Simulation summary

Formula, System, Method, Remark, "ΔE_int for S (interstitial or interstitialcy, relative to the most stable S state there) [eV]"
S diffusion along the coincidence interface between Cu (111) and the Al-terminated (0001) face of α-Al2O3, "commensurate 13:4 interface supercell, rotated 13.9°, Al2O3 strained -4.2%/-4.2%", RPBE, "the same calculation in r2SCAN missed its lab check; an idealized interface; metastable, as the host can rebuild around the defect; the cell's two interfaces act on each other across the thin layer", 0.58